DFT results

compound & symmetry & case & functional & remark & result \\
\hline
(110) ScPtAgIn surface & F-43m & 11.6 Å film & LDA & doubtful & DOS within ~0.2 eV of EF 0.536 states/eV per atom \\
MgYZn & P-62m & - & PET-OMAD-S (machine-learned potential) & - & formation energy -0.29 eV per atom \\
NiAu5In4 & P-1 & Ga substituting for In (next to 4 Au and 2 Ni), 1 in 12 & HSE06 & - & DOS within ~0.4 eV of EF 0.320 states/eV per atom \\
GaAl3P2As2 & P3m1 & - & r²SCAN & - & formation energy -0.63 eV per atom \\
magnesium disulfate & P-1 & - & HSE06 & - & lattice parameter along the a axis 4.941 Å; unit-cell parameter b 6.935 Å; c lattice constant 8.364 Å \\
Mg3Hf2TiN6 & - & (100) film, about 13 Å thick (on the ordered crystal's own axes) & MS0 & - & conduction band minimum below the vacuum level 2.63 eV \\
Sc5SnTe5 & C2/m & - & PBEsol & without LO-TO splitting & ω_max(Γ) 227 cm-1 \\
OsTlOCl4 & C2/m & - & rVV10 & without LO-TO splitting & ω_max(Γ) 734 cm-1 \\
(110) YLuS3 surface & Cmcm & 3.6 Å film & HSE06 & - & ionization potential (IP) 6.00 eV \\
Pd12CuIn3 & P4/mmm & Sn atom occupying an In lattice site (site 1 of 2), 1 in 6 & r2SCAN+D3(BJ)-ATM+SOC & - & DOS within ~0.4 eV of EF 0.698 states/eV per atom \\
PbMn2Br6 & - & Cl substituting for Br (next to 3 Mn) in a sheet, 1 in 18 & r²SCAN & - & ionization potential (IP) 6.70 eV \\
ScGa2CrO6 & R3 & - & HSE06 & - & formation energy -2.46 eV per atom \\
Y3AuAl3Si2 & P31m & neutral Au on the Y site, 54-atom cell, from the pure elements & TM & doubtful: it includes the strain energy of another functional's geometry & formation enthalpy 2.37 eV \\
MgCd3Se4 & P3m1 & neutral Mg vacancy, 32-atom cell & r²SCAN & - & average outward relaxation of the first-neighbor shell around the defect 0.154 Å; greatest distance moved by any host atom 0.314 Å \\
Ag3PSe4 & P-43n & neutral O interstitial defect, 32-atom cell, from the pure elements & LDA & doubtful: it includes the strain energy of another functional's geometry & formation enthalpy 0.06 eV \\
GaN & P42/mnm & neutral N vacancy, 32-atom cell, Ga-rich & PBEsol & - & formation enthalpy 2.70 eV \\
Cd2B2O5 & P-1 & Zn substituting for B (site 1 of 2), 1 in 8 & RS-DDH & - & calculated largest energy gap near the Fermi level 2.486 eV; calculated HOMO-LUMO gap 2.445 eV; total spin moment per cell 1 μ_B; largest local magnetic moment (spin contribution) 0.362 μ_B \\
Ba4Ag2Ga & R-3m & Pt substituting for Ag, 1 in 8 & HSE06 & - & DOS within ~0.4 eV of EF 0.665 states/eV per atom \\
Sc2TeSe & R-3m & neutral native Te interstitial, 28-atom cell, from the pure elements & r2SCAN+rVV10 & doubtful: it includes the strain energy of another functional's geometry & formation enthalpy 3.62 eV \\
tungstia & P-421m & Re atom occupying a W lattice site, 1 in 8 & r²SCAN & - & lattice parameter along the a axis 7.523 Å; c lattice constant 3.903 Å; average of the 6 shortest interatomic distances from the doping site 1.883 Å; ΔV_atom/V_atom -0.994 % \\
Co3Si & P63/mmc & Ti atom occupying a Co lattice site, 1 in 18 & HISS & - & DOS within ~0.4 eV of EF 0.297 states/eV per atom \\
LiSr3IrO6 & R-3c & Co atom occupying an Ir lattice site, 1 in 4 & r²SCAN & doubtful: the run may have ended in a false, metastable or unconverged electronic or spin state & ΔE_sub -0.30 eV \\
(100) NbPt6Ni2 surface & C2/m & 16.5 Å film & HSE06 & - & workfunction 5.11 eV \\
(100) titanium monosilicide surface & Cmmm & 9.0 Å film & HSEsol & - & workfunction 3.93 eV \\